Sn2PtS4Se2, sheet; rev-vdW-DF2 (remark: doubtful); electron affinity: 5.0 eV